crystal	symmetry	theory	theoretical minimum direct energy gap [eV]
BaCaTe2	#160	DFT-PBEsol	1.903